Calculated properties

crystal & space group & case & functional & calculated energy gap [eV] & experiment \\
\hline
lanthanum yttrium aluminum oxide La2YAl3O9 & P4/mmm & - & LAK & 3.89 & - \\
cinnabar-type CdTe & P3121 & +0.75% biaxial strain in the (0001) plane & PBE+D3(BJ) & 0.46 & unstrained CdTe (zinc blende, F-43m): band gap 1.5 eV \\
TaMo3SeTe7 & P3m1 & - & LDA & 0.00 & - \\
gallium selenide Ga6Se7 & P2_1/m & - & HSE06@PBE & 1.19 & - \\
LiYHf2O6 & P4/mmm & - & HSE06@PBE & 4.47 & - \\
3R-molybdenum ditelluride & R3m & - & rVV10 & 0.71 & MoTe2 (2H, P63/mmc): band gap 1.0 eV (bulk, indirect) \\
VNbCN & R3m & -0.8% biaxial strain in the (0001) plane & PBE+D2 & 0.00 & - \\
TaMo3S8 & P-6m2 & +4.5% uniaxial strain along [0001] & r2SCAN & 0.00 & - \\